Relaxed structures from a DFT study of the reaction Cu(P(CH3)3)(acac)* → Cu(P(CH3)3)* + acac* on Al-terminated θ-CuAl2(001) precovered with 1.6 acac per nm²

They can include metastable forms and reference structures, such as a clean host or a free molecule. Learned potentials proposed many of the starting structures, and made any amorphous part.

A slab (Al80C15Cu30H21O6), relaxed in rev-vdW-DF2 with the first 60 atoms held:
152
Lattice="13.5152 0 0 0 13.5152 0 0 0 27.5" pbc="T T F"
Al 2.275 0.068 6
Al 5.474 0.428 6
Al 13.447 2.275 6
Al 3.131 2.635 6
Al 7.681 2.771 6
Al 10.88 3.131 6
Al 5.338 4.978 6
Al 8.537 5.338 6
Al 13.087 5.474 6
Al 2.771 5.834 6
Al 10.744 7.681 6
Al 0.428 8.041 6
Al 4.978 8.177 6
Al 8.177 8.537 6
Al 2.635 10.384 6
Al 5.834 10.744 6
Al 10.384 10.88 6
Al 0.068 11.24 6
Al 8.041 13.087 6
Al 11.24 13.447 6
Cu 0 0 7.218
Cu 9.461 1.352 7.218
Cu 5.406 2.703 7.218
Cu 1.352 4.055 7.218
Cu 10.812 5.406 7.218
Cu 6.758 6.758 7.218
Cu 2.703 8.109 7.218
Cu 12.164 9.461 7.218
Cu 8.109 10.812 7.218
Cu 4.055 12.164 7.218
Al 3.987 0.924 8.435
Al 7.186 1.284 8.435
Al 11.736 1.419 8.435
Al 1.419 1.779 8.435
Al 9.393 3.627 8.435
Al 12.591 3.987 8.435
Al 3.627 4.122 8.435
Al 6.826 4.482 8.435
Al 1.284 6.33 8.435
Al 4.482 6.69 8.435
Al 9.033 6.826 8.435
Al 12.232 7.186 8.435
Al 6.69 9.033 8.435
Al 9.889 9.393 8.435
Al 0.924 9.529 8.435
Al 4.122 9.889 8.435
Al 12.096 11.736 8.435
Al 1.779 12.096 8.435
Al 6.33 12.232 8.435
Al 9.529 12.591 8.435
Cu 0 0 9.653
Cu 9.461 1.352 9.653
Cu 5.406 2.703 9.653
Cu 1.352 4.055 9.653
Cu 10.812 5.406 9.653
Cu 6.758 6.758 9.653
Cu 2.703 8.109 9.653
Cu 12.164 9.461 9.653
Cu 8.109 10.812 9.653
Cu 4.055 12.164 9.653
Al 0.408 7.975 10.716
Al 2.301 0.1 10.753
Al 3.129 2.629 10.782
Al 8.531 5.289 10.763
Al 2.805 5.802 10.793
Al 10.741 7.67 10.842
Al 5 8.151 10.822
Al 8.203 8.5 10.808
Al 2.555 10.429 10.828
Al 5.836 10.694 10.767
Al 10.41 10.902 10.803
Al 8.053 13.118 10.85
Al 5.482 0.432 10.889
Al 13.403 2.296 10.869
Al 7.698 2.743 10.885
Al 10.872 3.121 10.882
Al 5.353 4.936 10.862
Al 13.075 5.432 10.866
Al 11.276 13.472 10.887
Al 13.5 11.269 10.983
Cu 10.814 5.409 12.039
Cu 0.052 0.039 12.094
Cu 5.395 2.655 12.083
Cu 6.734 6.69 12.133
Cu 2.765 8.153 12.09
Cu 8.127 10.797 12.131
Cu 4.081 12.153 12.125
Cu 9.52 1.329 12.208
Cu 1.291 4.043 12.189
Cu 12.139 9.448 12.168
Al 1.668 1.729 13.015
Al 1.351 6.418 13.016
Al 0.918 9.41 13.029
Al 4.309 9.844 13.012
Al 6.417 12.307 12.977
Al 9.75 12.434 13.029
Al 3.619 4.028 13.139
Al 6.953 4.393 13.144
Al 4.429 6.55 13.077
Al 6.769 8.963 13.141
Al 9.824 9.206 13.08
Al 1.856 12.227 13.138
Al 8.978 6.641 13.169
Al 12.3 7.143 13.171
Al 7.316 1.569 13.349
Al 9.53 3.688 13.254
Al 4.106 0.859 13.393
Al 11.836 1.324 13.389
Al 12.639 4.338 13.39
Al 12.244 11.912 13.65
O 1.298 10.787 14.228
O 6.643 0.119 14.309
O 11.92 2.942 14.378
O 7.046 2.908 14.651
O 12.355 5.737 14.668
O 12.269 0.168 14.826
C 5.329 0.439 15.026
C 10.561 3.311 15.008
C 0.09 11.259 15.052
H 4.858 11.831 15.244
H 9.927 1.224 15.284
H 13.002 9.206 15.459
C 13.345 0.133 15.661
H 0.459 2.19 15.693
C 6.175 2.764 15.712
C 11.424 5.633 15.684
C 10.654 4.536 15.835
C 0.526 12.486 15.768
C 5.437 1.646 15.881
C 10.067 2.151 15.86
C 4.986 12.734 15.864
H 5.832 4.856 16.039
H 11.094 7.732 15.98
C 13.278 10.124 16.004
H 9.082 2.421 16.269
C 0.195 1.381 16.395
H 4.033 12.9 16.39
H 1.352 12.426 16.489
C 6.142 3.959 16.608
C 11.373 6.836 16.567
H 12.42 10.404 16.635
H 5.771 12.535 16.616
H 10.743 1.936 16.705
H 9.957 4.559 16.678
H 0.62 9.893 16.663
H 4.78 1.635 16.756
H 12.867 1.755 16.994
H 7.143 4.171 17.019
H 12.359 7.035 17.016
H 1.053 1.193 17.055
H 5.439 3.818 17.438
H 10.633 6.71 17.367
